Within ωB97M-V//ωB97X-D3(BJ), the fragmentation pathway [SiFClI]⁺ → SiFI + [Cl]⁺ (gas phase) (remark: not checked against measurements) is found to have a dissociation energy (T = 0 K) of 7.96 eV.